Computed values

compound	symmetry	case	method	result
Ta11Ru (001)	Immm	13.7 Å thick film	r2SCAN	surface energy γ 2.74 J m⁻²
Sc4As3Se	Pm-3m	-	MS2	volume per atom 20.4 Å3/atom
Zr2TiN2 (001)	C2/m	11.3 Å thick film	r2SCAN	WF 3.07 eV
MnRhPtAl (110)	F-43m	8.6 Å thick film	WC	theoretical band gap E_g 0.00 eV